AM05 gives HgMg3Se3Te [P3m1] (remark: doubtful: it includes the strain energy of another functional's geometry) a formation energy of -0.89 eV/atom.
HSE06 hybrid DFT gives SnCuTa [#194] (remark: without LO-TO splitting) a highest phonon wavenumber at q = 0 (without LO–TO splitting) of 203 cm^-1.